DFT results

α-cristobalite SiO2(101) with a single-silanol density of 4.9 nm⁻², band of the Hf-N stretch of N bonded to two C and Hf (mixed with the rock of CH3 bonded to N; symmetric N-C stretch of CH3 bonded to N; the higher in wavenumber of 2 such; one mode per cell) at the reacting site after the step O-H* + HfCp(NMe2)3 → O-Hf(C5H5)(NMe2)2* + HNMe2, lateral cell size 1.6 nm² by r2SCAN+rVV10 (remark: not checked against measurements; the product may have lower forms) -> out-of-plane IR intensity per cell 0.1 km/mol